First-principles data

[DFT-PBEsol] F3 Li2 Na1 O3 W1 (#146): volume = 11.3 Å³/atom
[PET-OMat-S+D3(BJ) (machine-learned potential)] Cu2 K1 Rb1 Se2 (#164): bulk modulus = 41 GPa
[DFT-r2SCAN] Al2 Ga3 P4 Sb1 (#160): hole mass (harmonic mean over directions) = 0.222 m_e
[PBEsol+D3(BJ)] F2 I1 K1 (#194): hole mass (harmonic mean over directions) = 1.098 m_e, elastic constant C11 = 30.11 GPa, elastic constant C12 = 15.49 GPa, elastic constant C13 = 17.64 GPa, elastic constant C33 = 32.18 GPa
[DFT (LDA)] Bi1 O1 S2 Y1 (#46): volume = 19.7 Å³/atom
[optB86b-vdW] Be2 Mg1 Se3 (#9): mean electron mass = 0.38 m_e
[DFT-PBEsol] C2 N1 O3 Y6 (#12), at 6 gigapascals (remark: without LO-TO splitting): top optical phonon = 577 cm-1
[DFT-HSE06] AlSb2O4Br (P4/mmm): density = 5.965 g/cm³, mean distance to the nearest neighbour = 2.271 Å, lattice constant a = 3.580 Å, lattice constant c = 9.000 Å, mean distance from the Al site to its 8 nearest neighbours = 2.151 Å